## Ti2CN in Cmmm, #65, under +1.5% shear between [100] and [010]
MACE-MPA-0 (machine-learned potential) results
E_strain: 1.481 meV per atom
shear stress σs: 3.219 GPa

## InAlS3 in R3c, #161, under +1.5% shear between [11-20] and [0001]
PET-OMAD-S (machine-learned potential) results
E_strain: 0.463 meV per atom
shear stress σs: 0.511 GPa

## InGaN2 in P-4m2, #115, uniaxial strain ε = +1.5% along [001]
PBEsol results
E_strain: 1.109 meV per atom
uniaxial stress σ (positive in tension): 1.901 GPa

## RbKCa2F6 in Fm-3m, #225, uniaxial strain ε = +2% along [001]
WC results
E_strain: 2.453 meV per atom
uniaxial stress σ (positive in tension): 2.202 GPa

## Bi2SbTe3 in P-3m1, #164, -2.4% (0001) biaxial strain
r2SCAN results
E_strain: 1.391 meV per atom
average in-plane stress (tensile positive): -0.044 GPa

## Cu2ZnGeTe4 in I-4, +0.8% biaxial strain in the (001) plane
PBEsol results
E_strain: 0.765 meV per atom
average in-plane stress (tensile positive): 0.566 GPa

## MnRh6Co in P-6m2, -3.6% uniaxial strain along [1-100], other dimensions held
MACE-MPA-0 (machine-learned potential) results
E_strain: 24.79 meV per atom
uniaxial stress σ (positive in tension): -17.19 GPa

## Ge2Sb2Te5 (GST225) in Cm, #8, uniaxial strain ε = -1.5% along [001]
PET-MAD-S 1.6 (machine-learned potential) results
E_strain: 1.411 meV per atom
uniaxial stress σ (positive in tension): -0.925 GPa

## NbRu3O8 in Cmmm, #65, uniaxial strain ε = -3% along [100]
MACE-MPA-0 (machine-learned potential) results
E_strain: 6.849 meV per atom
uniaxial stress σ (positive in tension): -6.624 GPa

## InAl2N3 in P3m1, #156, -1.5% (0001) biaxial strain
LDA results
E_strain: 6.547 meV per atom
average in-plane stress (tensile positive): -6.065 GPa

## Ru2GeSi in P2_1, #4, uniaxial strain ε = -0.8% along [010]
PBE results
E_strain: 0.498 meV per atom
uniaxial stress σ (positive in tension): -1.298 GPa

## AlInPAs in R3m, -0.8% biaxial strain in the (11-20) plane
LDA results
remark: doubtful: it includes the strain energy of another functional's geometry
E_strain: -5.422 meV per atom

## monoclinic ZrO2 in P21/c, +1.5% biaxial strain in the (001) plane
rigid-ion Morse (force field) results
E_strain: 8.739 meV per atom
average in-plane stress (tensile positive): 7.840 GPa

## InGaAsSb in R3m, #160, uniaxial strain ε = -2% along [0001]
PET-OMat-S (machine-learned potential) results
E_strain: 2.820 meV per atom
uniaxial stress σ (positive in tension): -1.482 GPa

## HfVSiGe in Pmm2, #25, +2.4% (001) biaxial strain
PET-MAD-S 1.6 (machine-learned potential) results
remark: doubtful: it relaxed to a cell whose proportions differ from the given one's by over 8%
E_strain: 4.815 meV per atom
average in-plane stress (tensile positive): 2.296 GPa

## GeSi2O6 in C222, #21, -1.2% (001) biaxial strain
CHGNet 0.3.0 (machine-learned potential) results
E_strain: 1.360 meV per atom
average in-plane stress (tensile positive): -1.198 GPa

## BaO6BrCl in Cc, +0.8% biaxial strain in the (010) plane
PBEsol results
E_strain: 0.231 meV per atom
average in-plane stress (tensile positive): 0.353 GPa

## BaSrHf2O6 in P4/mmm, #123, +1.6% (001) biaxial strain
vdW-DF-cx results
E_strain: 8.704 meV per atom
average in-plane stress (tensile positive): 5.857 GPa

## Ti2CO2 in I-4m2, #119, uniaxial strain ε = +1% along [100]
PET-MAD-S 1.6 (machine-learned potential) results
E_strain: 0.695 meV per atom
uniaxial stress σ (positive in tension): 1.760 GPa

## Hg4Te3Se in P-43m, +1.6% uniaxial strain along [110], other dimensions held
LDA results
E_strain: 1.765 meV per atom
uniaxial stress σ (positive in tension): 1.138 GPa

## Ba2ZrTiO6 in P4mm, #99, uniaxial strain ε = -2% along [100]
PET-MAD-S 1.6 (machine-learned potential) results
E_strain: 4.353 meV per atom
uniaxial stress σ (positive in tension): -5.051 GPa

## TiMoC in I-4m2, #119, +1% (001) biaxial strain
PET-OMat-S (machine-learned potential) results
E_strain: 3.194 meV per atom
average in-plane stress (tensile positive): 3.830 GPa

## Cd2ZnN2 in I4/mmm, #139, uniaxial strain ε = +0.75% along [110]
PET-OMAD-S (machine-learned potential) results
E_strain: 0.218 meV per atom
uniaxial stress σ (positive in tension): 0.628 GPa

## willemite-II trisilicon tetranitride, -3% (111) biaxial strain
PBE results
E_strain: 33.96 meV per atom
average in-plane stress (tensile positive): -19.20 GPa